1. trigonal CsLaPbF6 (cesium lanthanum lead fluoride) [P3], neutral point defect F_i, calculated in a cell of 27 atoms: MS-PBEl net spin moment of the cell 1.001 μB, largest spin moment on one atom 0.328 μB